Calculated properties

We ran r²SCAN+rVV10 on C24H16Cl4Cu2FeN8 (P-1) and found that its field gradient Vzz (Cu) is 16.9 ×10²¹ V/m², its field gradient's asymmetry (Cu) is 0.29, its quadrupole coupling size (Cu) is 89.6 MHz, its highest NQR line (Cu) is 45.4 MHz, its field gradient Vzz (Fe) is 4.14 ×10²¹ V/m² and its field gradient's asymmetry (Fe) is 0.57.
We ran r2SCAN on Ti5ZnBi3 (P63/mcm) and found that its field gradient Vzz (Zn) is -1.37 ×10²¹ V/m², its field gradient's asymmetry (Zn) is 0.00, its quadrupole coupling size (Zn) is 4.04 MHz, its highest NQR line (Zn) is 1.21 MHz, its field gradient Vzz (Bi) is -16.2 ×10²¹ V/m² and its field gradient's asymmetry (Bi) is 0.42.